1. cubic Laves phase PrPt₂ (110)/α-W (110) interface: r²SCAN+rVV10 work of separation 4.09 J/m², shortest distance across 2.48 Å, contact potential -1.49 eV
2. hexagonal Re (10-10)/TiO₂ (101) (P4₂/mnm) interface: r²SCAN+rVV10 (remark: this method failed a lab check: work of separation) work of separation 2.50 J/m²
3. cubic CoSi₂ (111)/marcasite-type CuSe₂ (010) interface: r²SCAN+rVV10 work of separation 1.37 J/m², shortest distance across 2.34 Å, contact potential -0.0220 eV
4. cubic Si (110)/tetragonal ScVO₄ (101) interface: r²SCAN+rVV10 work of separation 1.04 J/m², shortest distance across 1.73 Å, interface dipole 1.29 eV
5. cubic TbHg (111)/tetragonal NaMgAs (001) interface: r²SCAN+rVV10 (remark: this method failed a lab check: work of separation) work of separation 0.966 J/m²
6. cubic SrTiO₃ (100)/tetragonal CuBSe₂ (101) interface: r²SCAN+rVV10 work of separation 0.715 J/m², shortest distance across 1.95 Å, interface dipole -0.552 eV
7. hexagonal PtSn (10-11)/β-TeO₃ (11-20) interface: r²SCAN+rVV10 (remark: this method failed a lab check: work of separation) work of separation 2.22 J/m²
8. P-3m1 SrMg2As2(0001) on F-43m ZnS(110): r²SCAN+rVV10 work of separation 0.786 J/m², shortest distance across 2.41 Å, interface dipole -1.53 eV
9. antifluorite Rh₂P (110)/fcc Cu (100) interface, fit 4: r²SCAN+rVV10 work of separation 2.94 J/m², shortest distance across 2.43 Å, contact potential 0.288 eV
10. monoclinic Sr₂Ru₃O₁₀ (100)/tetragonal Hf₂Ge (101) interface: r²SCAN+rVV10 work of separation 3.89 J/m², shortest distance across 1.91 Å, contact potential 0.600 eV
11. hexagonal PbI₂ (0001) [4H polytype]/tetragonal Si₃Ge (110) [diamond structure (100)] interface: r²SCAN+rVV10 work of separation 0.282 J/m², shortest distance across 2.64 Å, interface dipole -0.0647 eV
12. Pm-3m LaMg(100) on Im-3m Cs(100): r²SCAN+rVV10 work of separation 0.478 J/m², shortest distance across 3.82 Å, contact potential 1.44 eV
13. orthorhombic K₂S₃ (110)/cubic GeTe (111) interface: r²SCAN+rVV10 work of separation 0.373 J/m², shortest distance across 2.47 Å, interface dipole -1.03 eV
14. D88 Ti₅Si₃ (10-10)/fcc Cu (100) interface, fit 2: r²SCAN+rVV10 work of separation 3.77 J/m², shortest distance across 2.31 Å, contact potential 0.0928 eV
15. hexagonal NbN (10-10)/chalcopyrite-type CuPN₂ (101) interface, fit 2: r²SCAN+rVV10 (remark: this method failed a lab check: work of separation) work of separation 1.64 J/m²
16. Cu (111) on a Si-terminated Ti₃SiC₂ (0001) substrate: r²SCAN+rVV10 work of separation 3.37 J/m², work of adhesion (at most twice the metal's surface energy) 3.37 J/m², contact angle 35.0 degrees, spacing 1.93 Å
17. orthorhombic NiGe (001)/cubic FeNi₃ (100) interface: r²SCAN+rVV10 work of separation 3.65 J/m², shortest distance across 2.27 Å, contact potential -0.247 eV
18. fcc Au (111)/marcasite-type NiSb₂ (010) interface: r²SCAN+rVV10 work of separation 1.60 J/m², shortest distance across 2.65 Å, contact potential 0.516 eV
19. β-FeSi₂ (110)/rhombohedral GeSb₂Te₄ (0001) interface: r²SCAN+rVV10 work of separation 0.731 J/m², shortest distance across 2.56 Å, interface dipole 0.474 eV
20. bcc Na (110)/tetragonal MgF₂ (110) interface: r²SCAN+rVV10 (remark: this method failed a lab check: work of separation) work of separation 0.494 J/m²
21. tetragonal AlInAs₂ (100) [zincblende (110)]/α-ZnAl₂S₄ (110) interface: r²SCAN+rVV10 work of separation 0.656 J/m², shortest distance across 2.33 Å, interface dipole -0.0246 eV
22. P63/mmc Mg(10-10) on Fm-3m LaMg3(100): r²SCAN+rVV10 work of separation 1.55 J/m², shortest distance across 2.88 Å, contact potential 0.426 eV
23. rhombohedral RbTmO₂ (0001)/TiO₂ (110) (P4₂/mnm) interface: r²SCAN+rVV10 work of separation 0.547 J/m², shortest distance across 3.05 Å, interface dipole -3.80 eV
24. Fm-3m Mg2Ge(110) on Fm-3m BaF2(110), fit 2: r²SCAN+rVV10 work of separation 1.06 J/m², shortest distance across 1.98 Å, interface dipole 2.28 eV
25. P-3m1 CaMg2As2(0001) on C2/c GdNbO4(22-1), fit 2: r²SCAN+rVV10 work of separation 0.942 J/m², shortest distance across 1.88 Å, interface dipole -0.191 eV
26. Pm-3m TiTc(110) on I4/mmm Y2BiO2(103): r²SCAN+rVV10 work of separation 2.24 J/m², shortest distance across 2.06 Å, contact potential 0.912 eV
27. orthorhombic Bi₂TeO₆ (110)/cubic NaCl (100) interface, fit 2: r²SCAN+rVV10 work of separation 0.429 J/m², shortest distance across 2.31 Å, interface dipole -0.0601 eV
28. FeB-type ZrGe (010)/cubic TiC (100) interface: r²SCAN+rVV10 work of separation 2.08 J/m², shortest distance across 2.06 Å, contact potential -1.07 eV
29. monoclinic TaON (11-1)/cubic CdTe (100) interface: r²SCAN+rVV10 work of separation 0.494 J/m², shortest distance across 2.33 Å, interface dipole -0.401 eV
30. orthorhombic KAs (001)/tetragonal Sr₃SiO₅ (101) interface: r²SCAN+rVV10 work of separation 0.666 J/m², shortest distance across 2.62 Å, interface dipole -0.817 eV
31. orthorhombic Ru₅Si₃ (100)/fcc Cu (110) interface, fit 3: r²SCAN+rVV10 work of separation 3.69 J/m², shortest distance across 2.20 Å, contact potential 0.0824 eV
32. rhombohedral Ge₄As₂Te₇ (0001)/cubic SnF₃ (111) interface: r²SCAN+rVV10 work of separation 0.182 J/m², shortest distance across 3.08 Å, interface dipole -0.538 eV